Calculated properties

dissociative electron capture by gaseous MoF4Cl to give MoF4 + Cl⁻
functional: ωB97M-V//ωB97X-D3(BJ)
remark: not checked against measurements
thermochemical threshold at 0 K: -1.02 eV

the aqueous cleavage of the Si-N bond of Si(OH)3-N(SiH3)2 (a cluster model of silicon nitride) by OH⁻, 3 further explicit waters, etchant at 1 mol/L, an alternative to the lowest path found, associative path
functional: LC-ωPBE-D3(BJ)/SMD//B3LYP-D4
remark: this method missed its lab check; ωB97M-V's Si-N barriers are far below those from measured etch rates
Gibbs energy of activation at 25 °C taken as the largest increase from the reactants or any preceding minimum: 83.6 kJ/mol

isolated neutral I–Re atom pair, lowest state found, E(AB) − E(A) − E(B)
functional: scalar-relativistic MP2
remark: not checked against measurements; lacks spin-orbit coupling, which matters here
interatomic potential at 1.2 Å: 137.5 eV
interatomic potential at 1.3 Å: 91.63 eV
interatomic potential at 1.4 Å: 60.17 eV
interatomic potential at 1.5 Å: 39.35 eV
interatomic potential at 1.6 Å: 25.74 eV
interatomic potential at 1.8 Å: 9.465 eV

amorphous In-Ga-Zn oxide (In:Ga:Zn = 2:1:1), In atom (bonded to 6 O; to 5 O without the defect; 3.20 Å from the defect) at interstitial H (charge +1; as a hydroxyl; nearest metals Zn at 2.5 Å, In at 2.6 Å, In at 2.7 Å, In at 2.9 Å and In at 3.2 Å)
functional: HSE06 on r²SCAN geometries
remark: such values missed their lab check, which had only other elements; a learned potential made the glass
¹¹⁵In NQCC (C_Q): -325 MHz

rhombohedral barium titanate in R3m, No. 160, point defect Fe_Ba, using elemental reference phases for the atomic chemical potentials
functional: DFT-HSE06
remark: a hybrid suits this metal reservoir poorly; not checked against measurements
formation energy with the Fermi level at midgap: 4.51 eV
thermodynamically stable charge state at EF = E_VBM + Eg/2: 1 e
formation energy (charge +2, Fermi level at VBM): 1.25 eV
formation energy (charge +1, Fermi level at VBM): 2.37 eV
formation energy (charge 0, Fermi level at VBM): 4.58 eV
formation energy (charge -2, Fermi level at VBM): 11.74 eV

substitutional fluorine impurity (F_O) in low-density (4.75 g cm⁻³) amorphous InGaZnO4, threefold O site in the pristine host, with Ga at 1.83 Å, Zn at 2.00 Å and In at 2.06 Å
functional: HISS
remark: a learned potential made the glass; not checked against measurements; one site in one model
incorporation energy of ½F2 into the O vacancy (initial charge 0, final charge +1, Fermi energy at the CBM, negative if exothermic): -4.08 eV
incorporation energy of ½F2 into the O vacancy (initial charge +2, final charge +1, Fermi energy at the CBM, negative if exothermic): -5.35 eV

trifluoroacetylacetone (enol) adsorbed on amorphous SiO2 with 4.1 OH per nm², coverage 0.69 per nm², intact
functional: r²SCAN+rVV10
remark: one small patch, and a learned potential made the glass; the surface is metastable, as it has a lower form
d_min(H···O) for O-H···O hydrogen bonds donated by the surface: 1.82 Å

reaction Rh(CH2CHCH2)(CO)2(g) + 6 HCOOH(g) → Rh(s) + 11 CO(g) + 11/2 H2(g) + 3 H2O(g)
functional: rev-vdW-DF2
remark: this method missed its lab check, putting depositions too far uphill
ΔE_rxn (electronic): 10.79 eV
reaction Gibbs energy at 200 °C with all gaseous species at partial pressures of 1 bar: 0.85 eV
reaction Gibbs energy at 300 °C with all gaseous species at partial pressures of 1 bar: -0.87 eV
reaction Gibbs energy at 400 °C with all gaseous species at partial pressures of 1 bar: -2.60 eV

the gas-phase dissociative electron attachment e⁻ + Al(O)H → AlO + H⁻
functional: r²SCAN-D4//ωB97X-D3(BJ)
remark: not checked against measurements
thermochemical threshold at 0 K: 2.28 eV

unimolecular decomposition of the free Re(O)H cation to H + ReO⁺
functional: ωB97M-V//ωB97X-D3(BJ)
remark: not checked against measurements; a ground state's spin is unsure
energy of dissociation at 0 K: 3.28 eV

gaseous Zn2Cl4 in the saturated vapor over solid ZnCl2, layered crystal, P42/nmc, 2 formula units in the primitive cell
functional: r²SCAN+rVV10//rev-vdW-DF2
remark: the same calculation in rev-vdW-DF2 missed its lab check on differences between like compounds; melting and decomposition are ignored
equilibrium mole fraction at the temperature corresponding to a vapor pressure of 1 mmHg: 0.013

initially bare α-Al2O3(0001), after adsorbing 5.1 HCl per nm², reaction HCl(g) → HCl(surface, split or whole), 1.37 nm² cell
functional: rev-vdW-DF2//r²SCAN+rVV10
remark: not checked against measurements
average ΔE of reaction over the coverage range from zero to the present coverage: -1.93 eV
coverage-averaged reaction energy, 2.9 nm⁻² → this coverage: -1.81 eV

gas-phase dissociative attachment (e + P(CF3)2 → CF3⁻ + P(CF3))
functional: r²SCAN-D4//ωB97X-D3(BJ)
remark: not checked against measurements
thermochemical threshold at 0 K: 1.14 eV

interstitial hydrogen close to the interface of m-HfO2(001) with amorphous SiO2, 2.3 Å into the monoclinic HfO2 from interface 2, bonded to 1 O at charge +1, bonded to 2 Hf at charge -1, Fermi level at the VBM of monoclinic HfO2, against H2 molecules
functional: DFT-HSE06
remark: one site in one model; its depth differs with its charge; not checked against measurements
formation energy of the +1 charge state: -3.71 eV
formation energy of the -1 charge state: 4.96 eV

gas-phase reaction e + NbCl → Nb⁺ + Cl + 2e
functional: ωB97M-V//ωB97X-D3(BJ)
remark: not checked against measurements; an atom's spin-orbit lowering may be too small
thermochemical threshold at 0 K: 11.12 eV

(Ca, Ta) co-doped layered hexagonal AlN with 16.7% Ca and 8.33% Ta on the cation sites, layers held flat, zero stress, one Al36Ca8Ta4N48 special quasirandom structure (SQS)
functional: r²SCAN+rVV10
remark: not checked against measurements
lattice parameter a: 3.450 Å
unit-cell dimension along the c axis: 4.285 Å

amorphous In-Ga-Zn oxide (In:Ga:Zn = 4:1:1), In atom (bonded to 5 O at 2.01 to 2.25 Å), defect-free, quenched sample 1
functional: DFT-r2SCAN
remark: such values missed their lab check, which had only other elements; a learned potential made the glass; the sign means little, as η is near 1
¹¹⁵In NQCC (C_Q): -329 MHz
EFG asymmetry parameter η: 0.94

Si-O hydrolysis aided by F⁻ (aqueous, SiO2 modeled as the cluster Si(OSiH3)F2-OSiH3), 1 M etchant, 3 more waters treated explicitly, associative channel
functional: LC-ωPBE-D3(BJ)/SMD//B3LYP-D4
remark: this method missed its lab check
Gibbs energy of activation at 25 °C taken as the largest increase from the reactants or any preceding minimum: 47.6 kJ/mol
log10 k (Eyring, per bond, k in s⁻¹, 25 °C, 1 M etchant): 4.5

a-In-Zn-O (cation ratio In:Zn = 1:3), O atom (bonded to 2 In and 2 Zn; 3.13 Å from the defect) at interstitial H (charge -1; as H on metal; nearest metals Zn at 1.8 Å, Zn at 1.9 Å, In at 2.1 Å, Zn at 2.9 Å and Zn at 3.0 Å)
functional: HSE06 on r²SCAN geometries
remark: such values missed their lab check; a learned potential made the glass; usually not the lowest form at this charge
nuclear quadrupole coupling constant C_Q of ¹⁷O: -1.49 MHz

amorphous In-Ga oxide (In:Ga = 1:1), Ga atom (bonded to 4 O; 3.16 Å from the defect) at an O vacancy (charge +2; the missing O was bonded to 2 In and 1 Ga; nearest metals In at 2.1 Å, In at 2.7 Å, Ga at 3.0 Å, Ga at 3.1 Å and Ga at 3.2 Å)
functional: HSE06 on r²SCAN geometries
remark: such values missed their lab check; a learned potential made the glass; includes a lasting rearrangement of the glass
⁷¹Ga quadrupole coupling C_Q (eQV_zz/h): 13.0 MHz

H interstitial in 3:2:1 (In:Ga:Zn) amorphous In-Ga-Zn oxide, avg. over sites
functional: HSE06 (relaxed in HSE06)
remark: a learned potential made the glass; not checked against measurements; some of its traps are shallow in r2SCAN, and may ionise in a larger cell
energy change from the hydride to a hydroxyl with two neighboring trapped electrons at charge -1: -0.48 eV

gaseous Hf(OiPr)2, name: diisopropoxohafnium
functional: binary-encounter-Bethe (BEB) theory on Hartree-Fock orbitals with an ωB97M-V threshold
remark: not checked against measurements; Hartree-Fock's electronic state may differ from DFT's
Maxwell-averaged electron ionisation rate coefficient ⟨σv⟩ at Te = 2 eV: 2.1e-15 m³/s
Maxwell-averaged electron ionisation rate coefficient ⟨σv⟩ at Te = 3 eV: 9.3e-15 m³/s
Maxwell-averaged electron ionisation rate coefficient ⟨σv⟩ at Te = 5 eV: 4.1e-14 m³/s
Maxwell-averaged electron ionisation rate coefficient ⟨σv⟩ at Te = 10 eV: 1.8e-13 m³/s

otherwise clean Ge(001)-2×1, with one B atom as the first atom's partner in its dimer, reaction Cl* + H* → HCl(g) (recombinative desorption) at neighbouring atoms of two dimers in one row (Ge-Cl and Ge-H), 2.56 nm² cell
functional: rev-vdW-DF2//r²SCAN+rVV10
remark: not checked against measurements
ΔE_rxn (separated products): 1.42 eV
reaction energy to the adsorbed products, before desorption: 1.22 eV
desorption energy of the gaseous product: 0.20 eV

benzaldehyde adsorbed on bare RuO2(110), adsorbed without dissociation, 0.85/nm²
functional: rev-vdW-DF2
remark: the same calculation in r2SCAN+rVV10 missed its lab check
adsorption energy (negative if bound): -1.77 eV

gas-phase reaction MoOF4 + Si(OOH)(OSiH3)3 → Mo(OOSi(OSiH3)3)(OH)F4, second reactant: a molecular model of a hydroperoxide; surface modeled: silica
functional: ωB97M-V//ωB97X-D3(BJ)
remark: not checked against measurements; another of the model's groups binds in the highest saddle, which may lie too low
activation enthalpy at 298 K relative to the separated reactants on the singlet surface: 86.2 kJ/mol

the aqueous cleavage of the Hf-O bond of Hf(OH)3-OZr(OH)3 (a cluster model of doped or mixed HfO2) by HF with H3O⁺, 3 further explicit waters, etchant at 1 mol/L, its parts already together, a second alternative to the lowest path found, a path on which the metal first binds the new group
functional: ωB97M-V/C-PCM//B3LYP-D4
remark: this method missed its lab check; the metal has fewer neighbors than in many solids, so may react far more easily than its film; the metal may hold too few waters; ωB97M-V's barriers on metals are below measured ones; forms with a further bridge, which can be much lower, were left out
Gibbs energy of activation at 25 °C taken as the largest increase from the reactants or any preceding minimum: 105.7 kJ/mol

cubic yttrium oxide, point defect V_O, charge +1, spin 1/2, about C1 symmetry, nucleus: Y with 5 O at 2.17 to 2.27 Å, 4.23 Å from the atom with the most spin
functional: DD-PBE0 on HSE06 geometries
site spin magnetisation (Voronoi-cell integration): 0.175 electrons

polar orthorhombic (Pca21) ZrO2 with Lu on 6.25% of the cation sites and Ta on 6.25% of the cation sites, stress-free, one quasi-random Zr28Lu2Ta2O64 cell
functional: DFT-PBEsol
remark: not checked against measurements
lattice parameter a: 5.256 Å
cell parameter b: 5.051 Å
unit-cell dimension along the c axis: 5.072 Å

zirconium disilicide in Cmcm, No. 63, [10-1](010) slip, interplanar spacing at the slip plane 1.54 Å, lattice parameters c < a < b
functional: LDA on r²SCAN geometries
remark: not checked against measurements
γ_usf with in-plane atomic positions held fixed and relaxation along the plane normal: 1756 mJ/m²

DEZn adsorbed on clean Cu(100), adsorbed without dissociation, 0.99/nm²
functional: r²SCAN+rVV10
adsorbate net charge from Bader analysis: -0.10 e
Δφ upon adsorption: -0.55 eV

hydrogenated amorphous silicon nitride (SiN:H) with 20% H (modelled as Si44N62H26), reaction Si-N + NH3 → Si-NH2 + H-N of one molecule with one Si-N bond, at one 1.72 Å bond picked as typical, with the attacked Si bonded to 4 N, and the leaving N to 3 Si at angles of 123° and 147° to the bond
functional: PBE0-D3(BJ) on r²SCAN+rVV10 geometries
remark: the same calculation in r2SCAN+rVV10 missed its lab check on reaction energies; the glass is a bond-switching model; other bonds change too; the attacked bond doesn't fully break
energy change on reaction, starting from the free gas and the gas-free glass (negative when favoured): 2.70 eV

clean TiN(100) surface, Si2Cl6 adsorbed, supercell area of 1.16 nm²
functional: rev-vdW-DF2//r²SCAN+rVV10
remark: not checked against measurements; the adsorbed molecule has a nearly broken bond
adsorption energy for molecular (undissociated) adsorption, negative if favourable: -2.83 eV